DFT results

gas-phase reaction MoF4 + H2 → MoHF3 + HF | r2SCAN-D4//PBE0-D3(BJ) (remark: not checked against measurements) | reaction enthalpy at 298 K 76.5 kJ mol⁻¹
gas-phase reaction Ru(C2H5)Cp(CO)2 + C6H5OH → Ru(OC6H5)(C2H5)(CO)2 + CpH, second reactant: a molecular model of a phenolic hydroxyl; surface modeled: an oxidised carbon mask, or a resist | ωB97M-V//ωB97X-D3(BJ) (remark: not checked against measurements; the saddle lies below the separated products; part of the path wasn't followed, so the barrier may be higher) | H(TS) − H(separated reactants) at 298 K on the singlet (S = 0) surface 123.0 kJ mol⁻¹
interstitial O in amorphous In-Ga-Zn oxide (In:Ga:Zn = 1:4:1), at a site where it rests at charge 0 as a peroxide ion, with O bonded to Ga at 1.84 Å, Zn at 2.04 Å, and O bonded to In at 2.22 Å, Ga at 2.28 Å | HSE06 (relaxed in HSE06) (remark: a learned potential made the glass; not checked against measurements, and a related check on crystals missed; one site in one model; includes a lasting rearrangement of the glass; a lower form of another sort isn't counted) | effective U of the defect -1.02 eV
free-standing (100) slab of polar orthorhombic (Pca21) HfO$_{2}$ with 2 cation layers, polar axis c, with 2 H2O taken up on each face per 25 Å² cell | r2SCAN on r2SCAN+rVV10 geometries (remark: the same calculation in r2SCAN+rVV10 missed its lab check) | surface energy per unit area (mean of both faces, relative to the crystal and free H2O at 0 K) -0.1 J/m2
the gas-phase dissociative ionization e⁻ + TaMe5 → TaMe4 + CH3⁺ + 2 e⁻ | ωB97M-V//ωB97X-D3(BJ) (remark: not checked against measurements; a structure keeps a stray imaginary mode) | thermodynamic energy threshold E$_{thr}$ at 0 K 12.09 eV
Si$_{0.5}$Ge$_{0.5}$(100)-2×1 with 1 ML of H (one on every dimer atom), S atom (in ClOS; bonded to O and Cl) of reacted SOCl2 (split into ClOS (on Si) and Cl (on Ge)), coverage 0.82 per nm² | r2SCAN on r2SCAN+rVV10 geometries (remark: one random arrangement of the alloy; other products may be lower) | ground-state QTAIM charge of S 0.82 e
A-La$_{2}$O$_{3}$, nitrogen–vacancy pair moving on the oxygen sublattice, path: the lowest for long-range travel within one plane, charge -1 | DFT (r2SCAN) (remark: not checked against measurements) | E$_{mig}$ 1.72 eV
the aqueous oxidation of the Si-H bond of SiH(SiH3)2-H (a cluster model of silicon) by H2SO5, 3 further explicit waters, etchant at 1 mol/L, its parts already together, one-step oxidation | r2SCAN-D4/SMD//B3LYP-D4 (remark: this method missed its lab check) | ΔG of the reactant complex vs. separated reactants (25 °C) 34.2 kJ mol⁻¹ | Gibbs energy of the transition state relative to the separated reactants (Si-O forms, H-O forms, Si-H breaks, O-O breaks and H transfer, 25 °C) 80.5 kJ/mol | Gibbs energy ΔG of the post-reactive complex relative to the reactants at infinite separation (25 °C) -385.9 kJ mol⁻¹